First-principles data

At the HSE06 level, the cobalt interstitial in GaAs (charge +1, spin 1, about Td symmetry, nucleus: As with 4 Ga at 2.45 to 2.46 Å, 6.34 Å from the atom with the most spin, mean of 24 alike) shows an arsenic-75 quadrupolar coupling constant CQ of 3.58 MHz, a η_EFG of 0.82 and a local spin population from Voronoi analysis of 0.001 electrons.